1. RbGdS₂ [#194]: PBEsol largest local magnetic moment (spin contribution) 6.776 μB
2. La₃FeInS₇ [#173]: PBEsol (remark: not the ground state) largest local magnetic moment (spin contribution) 3.216 μB